First-principles data

Cs2F4Nb (space group I4/mmm, No. 139) | PBEsol | volume 19.4 Å3/atom
PbS5Sn4 (space group R-3m, No. 166) | r2SCAN (remark: without LO-TO splitting) | highest Γ-point phonon frequency 232 cm^-1
PtPbF6 (space group R-3), on the lattice of NiPbF6 | HSE06 | computed band gap 4.16 eV
Cu2InO2ScTe2 (space group P4mm, No. 99) | PBEsol | elastic modulus C33 83.58 GPa | elastic modulus C44 6.84 GPa | ν_VRH 0.364
AgAlS3SeZn2 (space group Cm, No. 8) | PBEsol | enthalpy of formation -0.74 eV/atom
hexagonal close-packed Ir | PET-OMAD-S (machine-learned potential) | compression modulus 361 GPa; vs experiment: Ir (fcc, Fm-3m): bulk modulus 355 GPa
AgInSe3Zr (space group P21/m, No. 11) | r2SCAN | mean interatomic distance between selenium and its 3 nearest neighbouring atoms 2.709 Å
WRuCu2 (space group I4/mmm) | r2SCAN | crystal density 12.99 g/cm³ | mean nearest-neighbour distance 2.559 Å | unit-cell parameter a 3.619 Å | lattice constant c 8.045 Å | average Cu-site bond length (12 nearest neighbors) 2.657 Å
CSi (space group P3m1, No. 156), ε_biax = -1.5% in the (11-20) plane | r2SCAN | lowest zone-center optical phonon frequency (negative if imaginary) 171.5 cm^-1
BaCaTe2 (space group R3m, No. 160) | LDA | computed band gap 1.46 eV
TiCo2Ga (space group Fm-3m), +3% biaxial strain in the (001) plane | PBEsol | magnetization M 0.23 μB per atom; vs experiment: unstrained TiCo2Ga (L2_1, Fm-3m): saturation moment per atom 0.205 μB
W4Ag (space group I4/m) | WC (remark: doubtful: the average over energy may be far from the value at the Fermi level itself, and can even change the other way) | DOS near E_F (about ±0.2 eV) 0.772 states/eV per atom
Au3Cs3F3KRb2 (space group Cm, No. 8) | MS-B86bl | average electron effective mass 0.54 m_0
wurtzite BeSe (space group P63mc, No. 186) | HSE06 | computed band gap 4.17 eV; vs experiment: BeSe (F-43m): band gap 4.2 eV
OZn, uniaxial strain ∥ [1-100]: +1%, transverse dimensions constant | optB88-vdW | lowest zone-center optical phonon frequency (negative if imaginary) 98.57 cm^-1
TiW (space group Fd-3m) | OFR2 | enthalpy of formation -0.03 eV/atom